Computed values

| crystal | symmetry | theory | result | experiment |
|---|---|---|---|---|
| hexagonal V5Si3 | - | DFT (r2SCAN) | calculated band gap 0.00 eV | V5Si3 (I4/mcm): band gap 0 eV (metallic, no gap) |
| Rb2Mg3O4 | C2/c | DFT (r2SCAN) | calculated band gap 3.72 eV | - |
| La4Ru2Cu | Cm | DFT (r2SCAN) | states at the Fermi level 0.66 per eV per atom | - |
| Na2Lu3Te4O12I3 | P2/c, no. 13 | r2SCAN shifted to the HSE06 gap | onset of direct absorption at 1 per μm 3.24 eV; calculated onset above band gap 0.18 eV; onset of direct absorption at 10 per μm 3.69 eV; direct absorption at 589 nm 0.00 per μm; efficiency of an ideal solar cell 0.5 μm thick by direct absorption 2.4 % | - |
| MoNpO4 | Cmmm, no. 65 | r2SCAN+U | nearest neighbours (Mo–O) 2.09 Å; nearest neighbours (Np–O) 2.09 Å | - |
| AgTeO4 | P2/m, no. 10 | r2SCAN+rVV10 | electron effective mass 2.60 m_e | - |
| TiV2Mo3B4 | Amm2 | DFT (r2SCAN) | shear modulus 208 GPa; Young's modulus 502 GPa; Poisson ratio 0.21; density 7.41 g/cm³; hydrostatic bulk modulus 285 GPa; universal anisotropy index 0.04 | - |
| SrRaI4 | R-3m, no. 166 | r2SCAN+rVV10 | energy above hull 53 meV/atom; cohesive energy 3.53 eV/atom; density 4.95 g/cm³; formation energy with spin-orbit coupling -1.935 eV/atom | - |
| SnIn2Pd3Y3 | Amm2, no. 38 | DFT (r2SCAN) | mean interband ε2 from 800 to 2500 nm 23 | - |
| Fe2CuAgO4 | P-6m2, no. 187 | hybrid DFT (HSE06) | sizes of the largest moments within atomic spheres (Fe) 4.05 μB; sizes of the largest moments within atomic spheres (O) 0.28 μB | - |
| Fe2TlCs3Cl8 | C2, no. 5 | r2SCAN+U+rVV10 shifted to the HSE06 gap | onset of direct absorption at 1 per μm 3.84 eV; calculated onset above band gap 0.04 eV; onset of direct absorption at 10 per μm 4.69 eV; direct absorption at 589 nm 0.00 per μm; efficiency of an ideal solar cell 0.5 μm thick by direct absorption 0.1 % | - |
| Mn2PbO6 | P-31m, no. 162 | r2SCAN+U shifted to the HSE06 gap | calculated onset above band gap 0.19 eV; onset of direct absorption at 10 per μm 2.79 eV; direct absorption at 589 nm 0.00 per μm; efficiency of an ideal solar cell 0.5 μm thick by direct absorption 12.8 % | - |
| ZrHg3Se2Cl6 | P2_1/c, no. 14 | r2SCAN+rVV10 | mean Bader charge (Hg) 0.58 e; mean Bader charge (Zr) 2.45 e; mean Bader charge (Se) -0.12 e; mean Bader charge (Cl) -0.66 e | - |
| Sn4Te5 | P-3m1, no. 164 | r2SCAN+rVV10 | bulk modulus 36 GPa | - |
| 6H-AlCaSi | P6_3/mmc, no. 194 | DFT (r2SCAN) | interband ε2 (3 eV) 11; interband ε2 (5 eV) 6.8 | - |
| Al3Au2CuZr3 | P-62m, no. 189 | DFT (r2SCAN) | shear modulus 70.5 GPa; Young's modulus 181 GPa; Poisson ratio 0.28; density 8.36 g/cm³; hydrostatic bulk modulus 140 GPa; universal anisotropy index 0.58 | - |
| CuPt2TiLa | I-4m2, no. 119 | DFT (r2SCAN) | resistivity times mean free path along worst axis 24.4 ×10⁻¹⁶ Ω m² | - |
| Al2ZnAu4Ca | R-3m, no. 166 | DFT (r2SCAN) | resistivity times mean free path along worst axis 22.3 ×10⁻¹⁶ Ω m² | - |
| PtPd14Fe | Amm2, no. 38 | DFT (r2SCAN) | states at the Fermi level 1.07 per eV per atom | - |
| LiCsSeO4 | P31c, no. 159 | DFT (r2SCAN) | energy above hull 0.0 meV/atom; cohesive energy 3.87 eV/atom; density 3.74 g/cm³ | - |
| Bi2MoO4(TeO3)2 | C2/c | r2SCAN+rVV10 | electrons per atom (filled shells, Te 5s) 1.3; band centre from the valence band top (filled shells, Te 5s) -8.09 eV; electrons per atom (filled shells, Te 5p) 1.9; band centre from the valence band top (filled shells, Te 5p) -4.22 eV; electrons per atom (filled shells, O 2p) 4.9; band centre from the valence band top (filled shells, O 2p) -2.82 eV | - |
| ordered TiMnRhGe0.5Si0.5 | P-4m2, no. 115 | DFT (r2SCAN) | field gradient Vzz (Mn) -0.075 ×10²¹ V/m²; field gradient's asymmetry (Mn) 0.16; quadrupole coupling size (Mn) 0.600 MHz; highest NQR line (Mn) 0.179 MHz; field gradient Vzz (Rh) -0.94 ×10²¹ V/m²; field gradient's asymmetry (Rh) 0.75 | - |
| Pd3Mg2Sc2 | R-3m, no. 166 | DFT (r2SCAN) | interband ε2 (0.5 eV) 48; interband ε2 (0.75 eV) 36; interband ε2 (1 eV) 40; interband ε2 (1.25 eV) 28; interband ε2 (1.5 eV) 21; interband ε2 (2 eV) 11 | - |
| PtCa3Si3 | C2/m, no. 12 | DFT (r2SCAN) | elastic constant (C46) 11.6 GPa | - |